Simulation summary

* SiOCH model surface of methylated a-SiO₂ (2.8 Si-CH₃/nm², 1.4 OH/nm²), reaction [C4H7O2]* + Ru(EtCp)2 → EtCp* + [C4H7O2]Ru(EtCp) (Ru(EtCp)2 = bis(ethylcyclopentadienyl)ruthenium) at a full inhibitor layer of butanoic acid (bound by nPrCOOH + OH* → C4H7O2* + H2O; 0.7 per nm²), surface cell area 1.45 nm², p = 10 Pa: transition-state theory on r2SCAN+rVV10 (remark: not checked against measurements; a higher saddle may lie on the way; from a constrained structure, not a true saddle; one patch of a glass that a learned potential made; the slab may have a lower form; with estimated vibrations) log10(A / s⁻¹) for the reaction from the adsorbed state at 250 °C 13.2, log10 of the first-order rate constant for reaction of the adsorbed species, in s⁻¹, at 250 °C -15.1